{"formula": "Cd3Zn2Te4Se", "sg": "Cm", "xc": "HSE06", "average distance d_avg from Se to the 4 nearest atoms [Å]": 2.581, "average distance d_avg from Te to the 4 nearest atoms [Å]": 2.774}
{"formula": "In6As5Sb", "sg": "No. 5", "case": "neutral Sb antisite on the In site (site 2 of 3), 36-atom simulation cell", "xc": "TASK", "theoretical E_gap (HOMO-LUMO) [eV]": 0.000}
{"formula": "RhIr2Te6", "sg": "No. 12", "case": "Bi dopant on a Te site (next to 3 Ir), doped with 2.78% bismuth", "xc": "r2SCAN", "mean density of states in a window of roughly ±0.4 eV centred on EF [states/eV per atom]": 0.277}
{"formula": "InGa2As3", "sg": "No. 1", "xc": "r2SCAN", "lattice constant a [Å]": 5.814, "b [Å]": 7.101, "length of lattice vector c [Å]": 8.220}